Calculated properties

a-InGaZnO4 (cooling rate 270 K/ps), O atom (bonded to 2 In and 1 Ga; 3.80 Å from the defect) at an O vacancy (charge 0; the missing O was bonded to 2 In and 1 Ga; nearest metals In at 1.7 Å, In at 1.8 Å, Ga at 2.4 Å, Ga at 3.5 Å and In at 3.7 Å) / HSE06 on r2SCAN geometries (remark: such values missed their lab check; a learned potential made the glass; includes a lasting rearrangement of the glass; the sign means little, as η is near 1) / ¹⁷O C_Q 5.31 MHz